{"compound": "Ir8PdPt", "space_group": "P4/m", "method": "HSE06", "DOS near E_F (about ±0.4 eV) [states/eV per atom]": 0.808, "maximum phonon frequency at Γ (simulation cell) [cm⁻¹]": 214.4, "ΔE_mix vs. I4/m Ir4Pt and I4/m Ir4Pd [meV atom⁻¹]": -0.664}
{"compound": "WZ AlAs", "method": "LDA", "heat of formation [eV per atom]": -0.5, "observed": "AlAs (cubic, F-43m): formation enthalpy = -116.3 kJ/mol (298 K)"}
{"compound": "RhSn2", "space_group": "Fm-3m", "method": "mBEEF", "DOS near E_F (about ±0.2 eV) [states/eV per atom]": 0.362, "⟨v_F⟩ [10⁵ m/s]": 8.919}
{"compound": "MgZnSe2", "space_group": "R3m", "system": "P = 3 GPa", "method": "PBEsol", "computed electronic band gap [eV]": 1.7}
{"compound": "ScInAl2N4", "space_group": "R-3m", "method": "PBEsol on HSE06 bands with spin–orbit coupling", "hole mobility at room temperature averaged over directions in the strained plane [cm²/(V s)]": 52.53}
{"compound": "WAlO4", "space_group": "C2/m", "system": "under biaxial strain of +1% in the (010) plane", "method": "PBEsol", "lowest zone-centre optic mode frequency (negative when imaginary) [cm⁻¹]": 154.2}
{"compound": "AgBrCl", "space_group": "P21/m", "method": "PBEsol", "DOS near E_F (about ±0.2 eV) [states/eV per atom]": 0.705}
{"compound": "MoZnAl2", "space_group": "I-4m2", "method": "HISS", "elastic stiffness coefficient c44 [GPa]": 123.2, "Poisson's ratio ν_H in the Hill approximation": 0.195, "longitudinal acoustic velocity (polycrystalline average) [km s⁻¹]": 7.145, "aggregate shear-wave velocity V_S [km s⁻¹]": 4.399, "Debye temperature Θ_D from the average sound velocity [K]": 594.4}
{"compound": "RbGaPH", "space_group": "P3m1", "method": "PET-MAD-S 1.6 (machine-learned potential)", "lowest zone-centre optic mode frequency (negative when imaginary) [cm⁻¹]": 88.61}
{"compound": "MgHg2Zn3S6", "space_group": "P3m1", "system": "at 1 GPa", "method": "r2SCAN", "remark": "without LO-TO splitting", "ω_max(Γ) [cm⁻¹]": 396}
{"compound": "Co3RhFe2Ga2", "space_group": "Fmmm", "method": "PBEsol", "ΔE_mix vs. P4/mmm Co2FeGa and P4/mmm Rh2FeGa [meV atom⁻¹]": 31.12, "Poisson's ratio ν_H in the Hill approximation": 0.336, "longitudinal acoustic velocity (polycrystalline average) [km s⁻¹]": 5.760, "aggregate shear-wave velocity V_S [km s⁻¹]": 2.862, "Debye temperature Θ_D from the average sound velocity [K]": 419.9}
{"compound": "Au2AgCu", "space_group": "P4/mmm", "method": "PBEsol", "bulk modulus B [GPa]": 157}